DFT results

We ran r²SCAN on an O atom (neighbours Ga at 1.84 Å (which has 3 O), Zn at 1.95 Å (4 O), Zn at 2.09 Å (4 O), In at 2.56 Å (6 O); 3.19 Å from the defect) at an O vacancy (charge +1; the missing O was bonded to 1 Ga and 2 Zn; nearest metals Ga at 1.7 Å, Zn at 2.1 Å, Zn at 2.4 Å, Ga at 3.2 Å and Ga at 3.4 Å) in InGaZnO$_4$ with an amorphous structure (remark: a learned potential made the glass; it may ionize in a larger cell; this form is never the stable one in HSE06) and found that its s contribution to the local spin moment in the PAW sphere is 0.006 electrons and its α minus β p-electron population in the atom's PAW sphere is 0.051 electrons.